AgCe2Na3Se6 (#12) was studied in r2SCAN+rVV10, where its electrons per atom (filled shells, Ag 4d) equals 9.9, its band centre from the valence band top (filled shells, Ag 4d) equals -2.85 eV, its electrons per atom (filled shells, Ce 5d) equals 2.1, its electrons per atom (filled shells, Ce 4f) equals 1.0, its band centre from the valence band top (filled shells, Ce 4f) equals -0.86 eV and its electrons per atom (filled shells, Se 4p) equals 4.7.
C14H12BrNO2 (#7) was studied in r2SCAN+rVV10, where its electrons per atom (filled shells, N 2p) equals 3.5, its band centre from the valence band top (filled shells, N 2p) equals -4.44 eV, its electrons per atom (filled shells, Br 4p) equals 5.0 and its band centre from the valence band top (filled shells, Br 4p) equals -2.74 eV.
Within r2SCAN+U, BaTm2CuO5 (Pnma) is found to have an electrons per atom (filled shells, O 2p) of 5.1 and a band centre from the valence band top (filled shells, O 2p) of -2.01 eV.
Within r²SCAN, In6PdRh5 (#65) is found to have an electrons per atom (filled shells, Rh 4d) of 8.5, a band centre from the Fermi level (filled shells, Rh 4d) of -2.50 eV, an electrons per atom (filled shells, Pd 4d) of 9.4, a band centre from the Fermi level (filled shells, Pd 4d) of -3.58 eV, an electrons per atom (filled shells, In 5s) of 0.9 and a band centre from the Fermi level (filled shells, In 5s) of -7.02 eV.
Within r2SCAN+U, Cs2VO8P2 (#62) is found to have an electrons per atom (filled shells, O 2p) of 5.0 and a band centre from the valence band top (filled shells, O 2p) of -3.96 eV.
La2Ru2Ga (Cmce) was studied in r²SCAN, where its electrons per atom (filled shells, La 5d) equals 2.1, its band centre from the Fermi level (filled shells, La 5d) equals -2.15 eV, its electrons per atom (filled shells, La 4f) equals 0.2, its band centre from the Fermi level (filled shells, La 4f) equals -1.58 eV, its electrons per atom (filled shells, Ru 4d) equals 7.4 and its band centre from the Fermi level (filled shells, Ru 4d) equals -1.86 eV.
Au8InGa2 (C2/m) was studied in r²SCAN, where its electrons per atom (filled shells, Au 5d) equals 9.7, its band centre from the Fermi level (filled shells, Au 5d) equals -4.82 eV, its electrons per atom (filled shells, In 5s) equals 1.4, its band centre from the Fermi level (filled shells, In 5s) equals -5.88 eV, its electrons per atom (filled shells, In 5p) equals 2.3 and its band centre from the Fermi level (filled shells, In 5p) equals -3.95 eV.
Within r²SCAN, AuPdZr (#107) is found to have an electrons per atom (filled shells, Zr 4d) of 3.0, a band centre from the Fermi level (filled shells, Zr 4d) of -2.86 eV, an electrons per atom (filled shells, Pd 4d) of 9.3, a band centre from the Fermi level (filled shells, Pd 4d) of -3.31 eV, an electrons per atom (filled shells, Au 5d) of 9.5 and a band centre from the Fermi level (filled shells, Au 5d) of -5.30 eV.
Within r²SCAN, Ir4Tm3Ge13 (#223) is found to have an electrons per atom (filled shells, Tm 5d) of 2.2, a band centre from the Fermi level (filled shells, Tm 5d) of -3.82 eV, an electrons per atom (filled shells, Ir 5d) of 8.0, a band centre from the Fermi level (filled shells, Ir 5d) of -3.80 eV, an electrons per atom (filled shells, Ge 4s) of 1.4 and a band centre from the Fermi level (filled shells, Ge 4s) of -8.75 eV.
Within r2SCAN+rVV10, La2MnInSe5 (Cmc21) is found to have an electrons per atom (filled shells, La 5d) of 1.8, an electrons per atom (filled shells, La 4f) of 0.2, a band centre from the Fermi level (filled shells, La 4f) of -2.38 eV, an electrons per atom (filled shells, Mn 3d) of 5.4, a band centre from the Fermi level (filled shells, Mn 3d) of -3.42 eV and an electrons per atom (filled shells, In 5s) of 1.3.
Within r²SCAN, Er2Ba3O5Cl2 (#139) is found to have an electrons per atom (filled shells, Ba 5p) of 5.9, a band centre from the valence band top (filled shells, Ba 5p) of -11.17 eV, an electrons per atom (filled shells, Er 5d) of 1.4, a band centre from the valence band top (filled shells, Er 5d) of -1.93 eV, an electrons per atom (filled shells, O 2p) of 5.1 and a band centre from the valence band top (filled shells, O 2p) of -1.23 eV.
Within r2SCAN+U, CsMnC2O6 (#2) is found to have an electrons per atom (filled shells, Cs 5p) of 6.0, a band centre from the valence band top (filled shells, Cs 5p) of -6.66 eV, an electrons per atom (filled shells, Mn 3d) of 4.9, a band centre from the valence band top (filled shells, Mn 3d) of -3.48 eV, an electrons per atom (filled shells, C 2p) of 1.4 and a band centre from the valence band top (filled shells, C 2p) of -6.53 eV.
Within r²SCAN, SnAu2Sb (#47) is found to have an electrons per atom (filled shells, Sb 5s) of 1.8, a band centre from the Fermi level (filled shells, Sb 5s) of -9.25 eV, an electrons per atom (filled shells, Sb 5p) of 3.4 and a band centre from the Fermi level (filled shells, Sb 5p) of -3.45 eV.
Within r2SCAN+rVV10, BiAs2S4 (#1) is found to have an electrons per atom (filled shells, S 3p) of 4.5 and a band centre from the valence band top (filled shells, S 3p) of -2.67 eV.
Within r2SCAN+rVV10, C13H14N2O6S (#2) is found to have an electrons per atom (filled shells, N 2p) of 3.9, a band centre from the valence band top (filled shells, N 2p) of -7.84 eV, an electrons per atom (filled shells, S 3p) of 1.5 and a band centre from the valence band top (filled shells, S 3p) of -7.03 eV.
Within r²SCAN, Ni5Co (#187) is found to have an electrons per atom (filled shells, Co 3d) of 7.7, a band centre from the Fermi level (filled shells, Co 3d) of -3.10 eV, an electrons per atom (filled shells, Ni 3d) of 8.8 and a band centre from the Fermi level (filled shells, Ni 3d) of -2.40 eV.
Within r²SCAN, MnPd2Te2 (Ibam) is found to have an electrons per atom (filled shells, Mn 3d) of 5.5, a band centre from the Fermi level (filled shells, Mn 3d) of -3.28 eV, an electrons per atom (filled shells, Pd 4d) of 9.3, a band centre from the Fermi level (filled shells, Pd 4d) of -2.83 eV, an electrons per atom (filled shells, Te 5s) of 1.8 and a band centre from the Fermi level (filled shells, Te 5s) of -11.94 eV.
Ir2YLaGe4 (#71) was studied in r²SCAN, where its electrons per atom (filled shells, Ir 5d) equals 8.0, its band centre from the Fermi level (filled shells, Ir 5d) equals -2.99 eV, its electrons per atom (filled shells, Ge 4s) equals 1.4, its band centre from the Fermi level (filled shells, Ge 4s) equals -8.84 eV, its electrons per atom (filled shells, Ge 4p) equals 2.8 and its band centre from the Fermi level (filled shells, Ge 4p) equals -3.25 eV.
Within r2SCAN+rVV10, C3H5ClN4O4 (#14) is found to have an electrons per atom (filled shells, C 2p) of 2.3, a band centre from the valence band top (filled shells, C 2p) of -5.29 eV, an electrons per atom (filled shells, H 1s) of 0.6, a band centre from the valence band top (filled shells, H 1s) of -5.58 eV, an electrons per atom (filled shells, O 2p) of 4.3 and a band centre from the valence band top (filled shells, O 2p) of -4.32 eV.
Rh2VTa5 (#115) was studied in r²SCAN, where its electrons per atom (filled shells, Ta 5d) equals 4.0, its band centre from the Fermi level (filled shells, Ta 5d) equals -2.46 eV, its electrons per atom (filled shells, V 3d) equals 3.8, its band centre from the Fermi level (filled shells, V 3d) equals -1.68 eV, its electrons per atom (filled shells, Rh 4d) equals 8.1 and its band centre from the Fermi level (filled shells, Rh 4d) equals -3.46 eV.
Zr3InF15 (#167) was studied in r²SCAN, where its electrons per atom (filled shells, In 5s) equals 0.4, its band centre from the valence band top (filled shells, In 5s) equals -4.40 eV, its electrons per atom (filled shells, In 5p) equals 0.5, its band centre from the valence band top (filled shells, In 5p) equals -2.61 eV, its electrons per atom (filled shells, Zr 4d) equals 1.4 and its band centre from the valence band top (filled shells, Zr 4d) equals -3.23 eV.
Within r²SCAN, MoCaB4 (#191) is found to have an electrons per atom (filled shells, Mo 4d) of 5.0, a band centre from the Fermi level (filled shells, Mo 4d) of -4.16 eV, an electrons per atom (filled shells, B 2p) of 2.6 and a band centre from the Fermi level (filled shells, B 2p) of -4.85 eV.
In2Au5Pd (#55) was studied in r²SCAN, where its electrons per atom (filled shells, Pd 4d) equals 9.4, its band centre from the Fermi level (filled shells, Pd 4d) equals -2.80 eV, its electrons per atom (filled shells, Au 5d) equals 9.7, its band centre from the Fermi level (filled shells, Au 5d) equals -4.79 eV, its electrons per atom (filled shells, In 5s) equals 1.3 and its band centre from the Fermi level (filled shells, In 5s) equals -6.28 eV.
Within r2SCAN+rVV10, Rb2LiSbBr6 (Fm-3m) is found to have an electrons per atom (filled shells, Rb 4p) of 6.0, a band centre from the valence band top (filled shells, Rb 4p) of -10.20 eV, an electrons per atom (filled shells, Sb 5s) of 2.0, a band centre from the valence band top (filled shells, Sb 5s) of -7.52 eV, an electrons per atom (filled shells, Sb 5p) of 2.1 and an electrons per atom (filled shells, Br 4p) of 5.6.